monoclinic V2Se5 (space group C2/c, no. 15); DFT-PBEsol; mean distance from V to its 6 nearest neighbours: 2.447 Å